First-principles data

[r²SCAN] O diffusion along the coincidence interface of Ir(111) with bcc Ta(110), coincidence lattice with 6:5 surface cells, θ = 19.5°, ε(Ta) = 0.8%, -1.3% (remark: this method missed its lab check; an idealized interface; the defect probably lies lower away from the interface): migration activation energy Em of the O interstitial along [-101] = 0.07 eV, migration activation energy Em of the O interstitial along [1-21] = 3.63 eV
[GGA-PBEsol] O diffusion along the coincident-site Ir(111)/Si₃N₄(0001) heterointerface (β-Si₃N₄), commensurate 25:3 interface supercell, rotated 30°, Si₃N₄ strained 3.2%/3.2% (remark: the same calculation in r2SCAN missed its lab check; an idealized interface; metastable, as the host can rebuild around the defect; some host atoms leave their sites in the lowest form): migration activation energy Em of the O interstitial along [-101] = 2.29 eV, migration activation energy Em of the O interstitial along [1-21] = 2.29 eV
[RPBE] O diffusion along the coincidence interface of Ru(0001) with TiN(001), commensurate 16:11 interface supercell, rotated 4.3°, TiN strained 3.1%/-0.2% (remark: the same calculation in r2SCAN missed its lab check; an idealized interface): migration activation energy Em of the O interstitial along [2-1-10] = 1.38 eV, migration activation energy Em of the O interstitial along [01-10] = 1.38 eV
[r²SCAN] O diffusion along the Σ9 (114)[1-10] STGB in fcc Ir (remark: this method missed its lab check): migration activation energy Em of the O interstitial along [1-10] = 0.58 eV, migration activation energy Em of the O interstitial along [22-1] = 2.71 eV